Task: estimate the r2SCAN result for CsKMoOF5 (Imm2) (remark: doubtful: the cell and its end members may not have kept one structure).
Answer: ΔH$_{mix}$ relative to Cs$_2$MoOF$_5$ (I4mm) and K$_2$MoOF$_5$ (I4mm) 14.45 meV atom⁻¹